Computed values

With PBEsol, we obtain for polar orthorhombic HfO2 (space group 29) with cation-site Ca at 3.12% and compensating O vacancies on 1.56% of the O sublattice ((001) film, +1% biaxial strain, one Hf31CaO63 SQS, lowest-barrier unconstrained switching path found, 32 f.u.) (remark: not checked against measurements; the path passes a structure below both polar states) a polarisation switching barrier of 22.6 meV per formula unit.
With r2SCAN, we obtain for As on N's site in wurtzite AlN (space group P63mc) (charge +1, 1 unpaired electron) an As off-site displacement Δr of 0.09 Å.
With r2SCAN-D4/SMD//B3LYP-D4 with 12 explicit outer waters, we obtain for [Cr(C2H3N3)(H2O)5]³⁺(aq) ⇌ [Cr(C2H3N3)(OH)(H2O)4]²⁺(aq) + H⁺(aq) (ligand, in any protonation state: 1,2,4-triazole) (remark: the same calculation in ωB97M-V/SMD missed its lab check; the method's mean absolute error on like measurements is 2.6 log units) a pKa value at 25 °C of 4.1.
With HSE06-D3(BJ)//r2SCAN+rVV10, we obtain for the ligand transfer F* + Hacac → acac* + HF, which hands acac to a top Si atom (originally bonded to 3 O and 1 F) on non-crystalline SiO2 with 4.1 F atoms per square nanometre (lateral cell area of 1.45 nm²) (remark: not checked against measurements; one patch of a glass that a learned potential made) an energy of adsorption before the reaction step (negative if bound) of -0.67 eV, a ΔE_rxn (separated reactants → separated products) of 0.42 eV, an E(adsorbed products) − E(separated reactants) of 0.26 eV and a product desorption energy of 0.16 eV.
With PBEsol, we obtain for a sulfur substitutional (S(Ru)) in Ru (remark: this method missed its lab check) a formation energy change ΔE_form for a -1.5% hydrostatic change in cell volume of 23 meV, a formation energy change ΔE_form for a +1.5% hydrostatic change in cell volume of -39 meV, a ΔE_f at -2% biaxial strain in the (001) plane of -100 meV, a ΔE_f at +2% biaxial strain in the (001) plane of -44 meV and a strain-induced shift in formation energy, uniaxial stress along [100], ε = -1% of -16 meV.
Calculations on rutile-structured TiO2 with 2 lanthanum substituted for titanium and 1 missing oxygen atom per 8 formula units (lowest-energy ordering identified, epitaxial (001) film strained biaxially by -2%, P1, parent rutile axes with a ≤ b) with LDA (remark: the same calculation in r2SCAN+rVV10 missed its lab check; the rutile cell is partly reconstructed; r2SCAN+rVV10 missed a lab check of how strain shifts anatase's soft mode; undoped rutile TiO2 comes out much too soft) yield an a-axis soft-mode frequency of 172 cm-1, a soft-mode wavenumber along b of 225 cm-1, a soft-mode wavenumber along c of 134 cm-1, a ratio of the soft-mode dielectric strength to the ionic permittivity along a of 0.10, a b-axis soft-mode contribution normalized to the b-axis ionic dielectric constant of 0.20 and a Δε_soft/ε_ion along c of 0.10.
Calculations on the aqueous reaction H3PO4 + [BF2(OH)(OSiH3)]⁻ → [P(O)(OH)2(OBF2(OH))]⁻ + SiH3(OH) (undissociated molecules at 1 mol/L in pure water, no explicit solvent) with ωB97M-V/SMD//B3LYP-D4 (remark: checked against only a few measurements) yield a ΔG_rxn at 25 °C of -21.6 kJ/mol and an electronic reaction energy of -29.3 kJ/mol.
Calculations on LuIr3B2 (space group P6/mmm) with RPBE + Boltzmann transport (remark: the same calculation in r2SCAN missed its lab check; the phonons aren't converged; the lattice has imaginary phonons at 295 K in one or more functionals; the mean free path is too short for Boltzmann transport to be reliable) yield an a-axis phonon-limited resistivity at 295 K of 115 uOhm cm, a c-axis phonon-limited resistivity at 295 K of 28.7 uOhm cm and a directionally averaged electron-phonon resistivity at 295 K of 57.4 uOhm cm.
Calculations on Al/Rh-terminated RhAl(110) with one Rh atom 2.3 Å below the surface replaced by O (relaxed O position: off-site) with BEEF-vdW on rescaled rev-vdW-DF2 geometries (remark: the same calculation in rev-vdW-DF2 missed its lab check on pure metals; metastable, as the impurity lies over 1 eV lower away from the site) yield a substitution energy ΔE_sub (O reservoir: H2O gas minus H2, Rh reservoir: solid Rh) of 2.53 eV.
With PBEsol, we obtain for polar orthorhombic (Pca21) ZrO2 with Ge on 6.25% of the cation sites (clamped to the polar phase's (111) plane at 0% biaxial strain, in its own lowest orientation, one quasi-random Zr30Ge2O64 cell) (remark: not checked against measurements) a shortest pseudocubic lattice parameter of 5.023 Å, a second-longest pseudocubic lattice parameter of 5.050 Å and a longest pseudocubic lattice parameter of 5.288 Å.
Calculations on ZrO2:La (6.25 cat%) in the monoclinic P21/c phase with compensating V_O on 1.56% of sites (+2% biaxial strain relative to the polar phase's (111) plane, lowest-energy orientation for this phase, one Zr30La2O63 SQS cell) with r2SCAN+rVV10 yield a density ρ of 6.033 g/cm³ and an effective IR-active phonon frequency of 324 cm-1.
With r2SCAN with HSE06 band edges, we obtain for tin substituting for yttrium (Sn(Y)) in Al5Y3O12 garnet (remark: this method missed its lab check on levels) a no-phonon line energy for hole trapping by the defect in charge state -1 of 3.91 eV, a relaxation energy for hole capture in charge state -1 of 1.13 eV, an average vibrational quantum for hole capture by a center of charge -1 of 60 meV, a Huang–Rhys factor S (lower bound, hole capture, q = -1) of 18.9, a classical NMP hole-capture barrier (initial charge state -1) of 1.72 eV and a full width at half maximum of the emission band at 300 K for hole capture at charge -1 of 0.68 eV.